{"formula": "non-crystalline InGaZnO₄ formed by cooling at 270 kelvin per picosecond", "case": "O atom (bonded to 3 In and 1 Zn; 3.53 Å from the defect) at interstitial H (charge -1; as a hydroxyl; nearest metals Zn at 2.5 Å, In at 2.5 Å, In at 2.7 Å, Zn at 2.7 Å and Zn at 2.8 Å)", "xc": "r²SCAN", "remark": "such values missed their lab check; a learned potential made the glass; the structure isn't a minimum in HSE06; it may ionize in a larger cell; metals trap two of the electrons, and in HSE06 such forms are almost never as stable as charge +1; includes a lasting rearrangement of the glass", "¹⁷O NMR quadrupolar coupling parameter C_Q [MHz]": 2.40, "asymmetry parameter η of the electric field gradient tensor": 0.57}